Calculated properties

The reaction [C2H6N]* + AlMe2(OiPr) → Me* + [C2H6N]AlMe(OiPr) (AlMe2(OiPr) = isopropoxodimethylaluminium) at a full inhibitor layer of bis(dimethylamino)dimethylsilane (bound by SiMe2(NMe2)2 → SiC4H12N* + C2H6N*; 1.3 per nm²) on bare W(110) surface (slab cell with a surface area of 1.48 nm²) was studied in r2SCAN+rVV10, where its r‡(Al–N) for the reacting atoms equals 3.10 Å, its r‡(Al–C) for the reacting atoms equals 2.26 Å, its r‡(C–W) for the reacting atoms equals 3.93 Å and its r‡(N–W) for the reacting atoms equals 2.29 Å.